Computed values

## FeVSe2Te2, sheet, on the lattice of FeVS2Te2
MS2 results
remark: doubtful
DOS within ~0.2 eV of E_F: 0.249 states/eV per atom